At the B3LYP-D3(BJ) level, Si(SMe)4, 450 °C shows an oxide-surface transition-state energy of 0.88 eV and a reaction energy on the oxide surface of -0.65 eV.

At the DFT code (PBE-D3) level, Me2Ge(NMe2)2 at 150 °C shows an oxide-surface transition-state energy of -0.19 eV, a reaction energy on the oxide surface of -0.56 eV and a log₁₀ of the oxide selectivity S_oxide of 10.7.

At the DFT code (PBE-D3) level, Si(C(C(F)(F)F)(C(F)(F)F)C(F)(F)F)Cl3, 300 °C shows an oxide-surface transition-state energy of 0.95 eV, a reaction energy on the oxide surface of -0.46 eV and a log₁₀ θ (slower surface) of -3.36.

At the PySCF (B3LYP, small basis) level, (CH3)3SiOCH3 at a process temperature of 350 °C shows an oxide-surface transition-state energy of 1.15 eV, a reaction energy on the oxide surface of -0.22 eV, a log₁₀ of the oxide selectivity S_oxide of 3.25 and a log₁₀ θ (slower surface) of -2.77.

According to B3LYP-D3(BJ), (CH3)2BCl (T = 100 °C) has an oxide-surface transition-state energy of 0.26 eV and a reaction energy on the oxide surface of -0.49 eV.

According to B3LYP-D3(BJ), GeMe3(OMe), 200 °C has an oxide-surface transition-state energy of 0.61 eV and a reaction energy on the oxide surface of -0.33 eV.

At the DFT code (PBE-D3) level, GeH3(NCCCC) at 150 °C shows an oxide-surface transition-state energy of -0.02 eV, a reaction energy on the oxide surface of -0.34 eV, a log₁₀ of the oxide selectivity S_oxide of 8.04 and a log₁₀ θ (slower surface) of -7.55.

At the B3LYP-D3(BJ) level, SiMe(C(F)(F)C(F)(F)F)F(NMe2), 100 °C shows an oxide-surface transition-state energy of 0.25 eV and a reaction energy on the oxide surface of -0.64 eV.

At the B3LYP-D3(BJ) level, SiMe3(OiPr), 220 °C shows an oxide-surface transition-state energy of 0.98 eV and a reaction energy on the oxide surface of -0.29 eV.

According to B3LYP-D3(BJ), dimethyl(methylthio)borane at 150 °C has an oxide-surface transition-state energy of 0.42 eV and a reaction energy on the oxide surface of -0.55 eV.

At the B3LYP-D3(BJ) level, SiMe3(OMe), 140 °C shows an oxide-surface transition-state energy of 1.00 eV and a reaction energy on the oxide surface of -0.32 eV.

At the B3LYP-D3(BJ) level, MeSn(NMe2)2(NHiPr) at 150 °C shows an oxide-surface transition-state energy of -0.70 eV and a reaction energy on the oxide surface of -0.74 eV.

According to our DFT code (PBE-D3), BCl2(OMe) at 150 °C has an oxide-surface transition-state energy of 0.28 eV, a reaction energy on the oxide surface of -0.47 eV, a log₁₀ of the oxide selectivity S_oxide of -4.64 and a log₁₀ θ (slower surface) of -3.35.

According to our DFT code (PBE-D3), SiCl4 at 150 °C has an oxide-surface transition-state energy of 0.64 eV, a reaction energy on the oxide surface of -0.38 eV, a log₁₀ of the exposure needed for conformal coating of the hole (Pa·s) of 5.88 and a log₁₀ θ (slower surface) of -3.50.

According to our DFT code (PBE-D3), N-methylsilylamine at 250 °C has an oxide-surface transition-state energy of 0.23 eV, a reaction energy on the oxide surface of -0.52 eV and a log₁₀ of the exposure needed for conformal coating of the hole (Pa·s) of 3.89.

According to B3LYP-D3(BJ), GeH2Me(OMe), 250 °C has an oxide-surface transition-state energy of 0.62 eV and a reaction energy on the oxide surface of -0.23 eV.

At the DFT code (PBE-D3) level, SiH2Cl2 at 100 °C shows an oxide-surface transition-state energy of 0.39 eV, a reaction energy on the oxide surface of -0.26 eV, a log₁₀ of the oxide selectivity S_oxide of -6.06 and a log₁₀ of the exposure needed for conformal coating of the hole (Pa·s) of 1.44.

At the DFT code (PBE-D3) level, GeHMe2(NEt2), 120 °C shows an oxide-surface transition-state energy of -0.07 eV, a reaction energy on the oxide surface of -0.56 eV, a log₁₀ of the oxide selectivity S_oxide of 9.62 and a log₁₀ of the exposure needed for conformal coating of the hole (Pa·s) of 2.47.

At the PySCF (B3LYP, small basis) level, SnEt3(NMe2), 350 °C shows an oxide-surface transition-state energy of -0.40 eV, a reaction energy on the oxide surface of -0.74 eV, a log₁₀ of the oxide selectivity S_oxide of 8.68, a log₁₀ of the exposure needed for conformal coating of the hole (Pa·s) of 1.57 and a log₁₀ θ (slower surface) of -6.49.